Computed values

Q: What does r2SCAN meta-GGA give for a neutral V vacancy (next to 3 S and 3 Se) in WVS3Se (space group P3m1) (36-atom cell)?
A: The largest spin moment on one atom is 0.939 μB.

Q: What does PBEsol+U give for CaNi4O8 (space group R-3m)?
A: The largest spin moment on one atom is 1.665 μB.

Task: estimate the optB88-vdW result for TiCu3O4 (space group P2/m, No. 10) (remark: doubtful: the moment doesn't fit the electron count, so bands are partly filled on this k-mesh).
Answer: largest spin moment on one atom 0.482 μB

Task: estimate the HSEsol result for the (100) surface plane of BaSr2RhO5 (space group Immm, No. 71) (3.8 Å film).
Answer: largest spin moment on one atom 0.628 μB